formula & case & theory & remark & result \\
\hline
V_O near the Al$_2$O$_3$/GaN(0001) interface & 1.7 Å into the amorphous Al2O3 from interface 2, the N face, (000-1), of GaN against Al2O3, at a site bonded to 3 Al, Fermi level at the VBM of GaN, against O2 molecules & HISS & one site in one model; the defect moves or rebonds away from this site; not checked against measurements & ΔH$_f$ (q = 0) 6.43 eV \\
CH$_2$OH(ads) on β-Mo$_2$N(001) (Mo/N-term.) & - & RPBE//rev-vdW-DF2 & the same calculation in rev-vdW-DF2 missed its lab check; the program warned about an electronic state & reaction energy to form it from the gases CH$_4$, H$_2$O and H$_2$ 1.34 eV \\